{"formula": "β-Si3N4(0001) surface terminated with 6.0 NH2 and 6.0 NH per nm²", "case": "band of the symmetric C-H stretch of CH2 bonded to two C (one mode per cell) at the reacting site after the step N-H* + Si(nPr)(OMe)3 → N-Si(nPr)(OMe)2* + MeOH, in-plane cell area of 1.5 nm²", "xc": "r2SCAN+rVV10", "remark": "not checked against measurements; the product may have lower forms", "infrared intensity I⊥ (per cell, field perpendicular to the surface plane) [km/mol]": 5.2}
{"formula": "α-cristobalite SiO2(101) surface with 4.9 single silanol groups per nm²", "case": "band of the Hf-O stretch of OH bonded to Hf (mixed with the motion of the slab's own bonds; the highest in wavenumber of 3 such; one mode per cell) at the reacting site before the step Hf-O-H* + ZnEt2 → Hf-O-ZnEt* + C2H6 (earlier: HfCl4 binds at O-H and loses Cl as HCl, then H2O replaces the grafted group's Cl with OH, releasing HCl (three times)), in-plane cell area of 1.6 nm²", "xc": "r2SCAN+rVV10", "remark": "not checked against measurements; less sure, as it couples to atoms that were held", "infrared intensity I⊥ (per cell, field perpendicular to the surface plane) [km/mol]": 110}
{"formula": "otherwise hydrogen-covered silicon (110) face", "case": "band of the Si-H stretch of SiH bonded to Ge and two Si (one mode per cell) beside the reacting site before the step SiH2Cl2(g) → SiHCl2* + H* (at two bonded surface atoms (bare Ge and bare Ge)), in-plane cell area of 1.3 nm²", "xc": "rev-vdW-DF2", "remark": "not checked against measurements", "infrared intensity I⊥ (per cell, field perpendicular to the surface plane) [km/mol]": 8.1}
{"formula": "amorphous InGaZnO4 with 6.9 OH/nm²", "case": "band of the O-H stretch of hydrogen-bonded OH bonded to In and Zn (one mode per cell) at the reacting site before the step O-H* + O-SiH2(NHtBu)* → (O)2SiH2* + tBuNH2 (earlier: SiH2(NHtBu)2 binds at O-H and loses NHtBu as tBuNH2), in-plane cell area of 1.2 nm²", "xc": "rev-vdW-DF2", "remark": "not checked against measurements; one small patch, and a learned potential made the glass", "infrared intensity I⊥ (per cell, field perpendicular to the surface plane) [km/mol]": 7.9}